Computed values

## Li₂HOCl [Pnma, no. 62], +1.2% biaxial strain in the (001) plane
PET-OMAD-S (machine-learned potential) results
volume: 15 Å³ per atom